Calculations on the tin platinum sulfide SnPtS₄ in P3m1 with r²SCAN+D3(BJ) yield a formation energy of -0.5 eV per atom.
Calculations on α-Ta5Si3 in I4/mcm (-1% biaxial strain in the (110) plane) with PBE yield a density of states within about 0.4 eV of the Fermi level of 0.370 states/eV per atom, an energy relative to the unstrained cell of 4.313 meV/atom and a mean in-plane stress, positive in tension of -4.361 GPa.